Computed values

| Compound | Case | Method | Remark | Result |
|---|---|---|---|---|
| bare m-HfO2(-111) surface | ordered monolayer of the phosphonic acid C7H9O3P (R-PO(OH)2 → RPO3H* + H*, R = benzyl, H* on a surface anion), 4.58 molecules per nm², 2 per cell | rev-vdW-DF2 | a proton has passed between the heads, so the equation gives their average form | mean number of adsorbate–substrate bonds 1.5 per molecule; mean molecule–substrate oxygen–hafnium bond distance 2.14 Å |
| AlN(0001) with 3/4 ML of F (1 ML = one per top-layer Al atom) | C atom (bonded to 2 O and C) of intact adsorbed acetic acid, coverage 1.00 per nm² | r2SCAN on r2SCAN+rVV10 geometries | the slab has an unscreened polarization field; a bond of the surface opens; less sure, as electrons probably drifted into a level that the hole pulls down | q_Bader(C) with the core hole (hole charge included) 0.50 e; screening electrons gained by the adsorbate with the core hole (Bader count, which overstates charge transfer) 0.41 |
| amorphous HfO2 on amorphous InGa3Zn2O8 | O atom (bonded to 1 H at 0.97 Å and 2 Hf at 2.15 to 2.18 Å; bonded to the added H; 0.1 Å into the amorphous InGa3Zn2O8 from the interface) at an O vacancy with added 2 H (charge +4; 1.0 Å into the amorphous HfO2 from the interface) in a stack | HSE | one small model of the interface; includes a wider rearrangement of the stack; the passivant doesn't stay bonded at the defect | ground-state IAO charge of O -0.76 e |
| polar orthorhombic (Pca21) HfO2 with uncompensated vacancies on 3.12% of the O sites | clamped to the polar phase's (111) plane at 0% biaxial strain, in its own lowest orientation, Hf32O62 cell | DFT-LDA | not checked against measurements | total energy relative to the ferroelectric orthorhombic (Pca2_1) film 0.0 meV per formula unit |
| zinc blende Al0.67Sc0.33N with Zn on 2.08% of the cation sites and Ti on 2.08% of the cation sites | stress-free, one quasi-random Al30Sc16TiZnN48 cell | r2SCAN+rVV10 | - | effective coordination number of aluminum 4.0; mean bond length of aluminum atoms 1.910 Å; effective coordination number of scandium 4.0; mean bond length of scandium atoms 2.073 Å; effective coordination number of zinc 4.0; mean bond length of zinc atoms 2.048 Å |
| amorphous InGaZnO4 (cooled at 270 K/ps) | In atom (bonded to 5 O; 2.67 Å from the defect) at interstitial H (charge +1; as a hydroxyl; nearest metals Zn at 2.3 Å, Zn at 2.6 Å, In at 2.7 Å, Ga at 2.7 Å and Zn at 2.7 Å) | r²SCAN | not checked against measurements; a learned potential made the glass; without the cell's charged background, about 0.2 eV higher per unit of positive charge; with the core hole its sign may differ | In 1s XPS binding energy shift (initial-state approximation) referenced to the mean of all In sites in the defect-free film 0.42 eV; In 1s binding energy shift in the initial-state approximation, relative to the same atom without the defect 0.36 eV |
| gaseous Pt(OAc)2 | name: bis(acetato)platinum | binary-encounter-Bethe (BEB) theory on G0W0 levels//ωB97X-D3(BJ) | not checked against measurements | total electron-impact ionization cross section at the peak 22.7 Å²; energy of the electron-impact ionisation cross-section maximum 84 eV |
| antipolar o-Hf0.5Zr0.5O2 (Pbca) with 12.5% Sc cation substitution compensated by 3.12% vacancies on the O sublattice | clamped to the polar phase's (001) plane at +2% biaxial strain, in its own lowest orientation, one quasi-random Hf14Zr14Sc4O62 cell | r2SCAN+rVV10 | not checked against measurements | pseudocubic short-axis length 4.957 Å; intermediate axis length of the pseudocubic unit cell 5.145 Å; longest edge of the pseudocubic cell 5.320 Å |
| bare (100)-oriented TiC surface | ordered monolayer of the amine C12H27N (R-NH2 → RNH2*, R = dodecyl) | rev-vdW-DF2 | this kind of calculation missed its lab check | energetically most favorable coverage on a per-molecule basis (out of 3.57, 4.29 and 5.36) 3.57 molecules/nm² |
| near-interface V_W in a-HfO2/1L WS2 | 3.1 Å into the monolayer WS2 from interface 2, at a site bonded to 6 S, Fermi level at the VBM of monolayer WS2, against bcc W | HISS | one site in one model; not converged with the cell's size; a hybrid's energy for a metal is a doubtful reference; not checked against measurements | formation energy, charge state +2 6.36 eV; formation energy, charge state -4 14.12 eV |
| a-Ga-Zn-O (cation ratio Ga:Zn = 5:1) | O atom (bonded to 3 Ga; 3.78 Å from the defect) at an O vacancy (charge +2; the missing O was bonded to 2 Ga and 1 Zn; nearest metals Ga at 2.0 Å, Ga at 2.1 Å, Zn at 2.5 Å, Ga at 3.6 Å and Zn at 3.7 Å) | r²SCAN | not checked against measurements; a learned potential made the glass; without the cell's charged background, about 0.2 eV higher per unit of positive charge; with the core hole its sign may differ | O 1s XPS binding energy shift (initial-state approximation) referenced to the mean of all O sites in the defect-free film 0.66 eV; O 1s binding energy shift in the initial-state approximation, relative to the same atom without the defect 0.35 eV |
| aniline adsorbed on Si(111), with one OH on each top Si atom | coverage 0.87 per nm², intact | HSE06-D3//r2SCAN+rVV10 | not checked against measurements; an idealized termination | energy of adsorption, negative when adsorption is favorable -0.87 eV |